Simulation summary

| crystal | space group | system | method | remark | density of states within about 0.4 eV of the Fermi level [states/eV per atom] |
|---|---|---|---|---|---|
| intermetallic Nb2VW | P4/mmm, no. 123 | neutral vanadium-on-Nb antisite defect, 32-atom supercell | r2SCAN+SOC | not the ground state; doubtful | 1.222 |